Simulation summary

r2SCAN meta-GGA run on HfPtSi2 [Pmn21], (010) surface, 5.7 Å film finished: work function Φ = 4.60 eV
DFT (PBEsol) run on TiAu2 [I4/mmm], (101) surface, 9.5 Å film finished: work function Φ = 5.08 eV
DFT-LDA run on KIrF₆ [R3̄m, no. 166], (112̄0) facet, t_film = 15.2 Å finished: work function Φ = 7.10 eV
r2SCAN meta-GGA run on Au3Cu3Ga [P63/m], (0001) surface, 4.5 Å film finished: work function Φ = 4.95 eV